Computed values

A neutral Zn-site vacancy (site 2 of 2) in TiVZn6 in P-6m2 (24-atom cell) was studied in DFT (r2SCAN), where its avg. 1NN radial relaxation around the defect (+ outward, − inward) equals -0.027 angstrom and its maximum host-atom displacement Δr_max equals 0.064 angstrom. Ta5Pd(101) surface in P4/mmm (12.4 Å film) was studied in DFT (PBEsol), where its calculated VBM–CBM gap equals 0.00 eV. The (100) surface of TaNi5 in C2/m (3.8 Å film) was studied in HSE12s (remark: doubtful: it includes the strain energy of another functional's geometry), where its surface energy equals 2.33 J/m^2. A neutral La vacancy (20-fold site) in LaPt5Sb in P-1 (42-atom cell, from the pure elements) was studied in DFT (r2SCAN), where its ΔE_f equals 6.20 eV. Within r²SCAN+D3(BJ), As at the S position (site 1 of 3) in HfSnS3Se in P-1 (1 in 12) is found to have a substitution energy of 2.24 eV. Within WC, CaPdBi(110) surface in F-43m (11.8 Å film) is found to have a mean density of states in a window of roughly ±0.2 eV centred on E_F of 0.626 states/eV per atom. HgAlSCl(11-20) surface in P3m1 (3.6 Å film) was studied in r²SCAN+D3(BJ)-ATM, where its IP equals 5.25 eV. AuCu2SiS4 in I-42m was studied in DFT (r2SCAN), where its calculated VBM–CBM gap equals 0.00 eV. SrCaZn2Si2(11-20) surface in P-3m1 (4.2 Å film) was studied in DFT (PBEsol) (remark: doubtful: the gap is so narrow that the bands may be crossed or inverted), where its calculated lowest direct band-gap energy E_dir equals 0.063 eV. Within GAM, Ge at the As position in ordered GaP0.75As0.25 in Cmc2_1 (1 in 4) is found to have a calculated widest DOS gap near the Fermi level E_F of 1.294 eV and a calculated E_LUMO − E_HOMO of 0.000 eV. Experiment gives GaP0.75As0.25 (alloy, F-43m) a band gap of 2.12 eV (300 K, indirect, single-crystal epitaxial film, optical measurement). Within r²SCAN+rVV10, a neutral Al-on-Ta antisite (next to 3 Al, 3 Fe, 9 Mn and 1 Ta) in Ta3Mn7FeAl in P3m1 (36-atom cell) is found to have a mean density of states in a window of roughly ±0.4 eV centred on E_F of 0.897 states/eV per atom, a spin polarisation in the vicinity of the Fermi level of 20.21 %, a cell spin magnetic moment of 34.28 μ_B and a maximum atom-resolved spin moment of 2.306 μ_B. The (010) surface of Ba2IrO3 in Immm (4.0 Å film) was studied in hybrid DFT (HSE06) (remark: doubtful: it includes the strain energy of another functional's geometry), where its surface energy equals 0.74 J/m^2.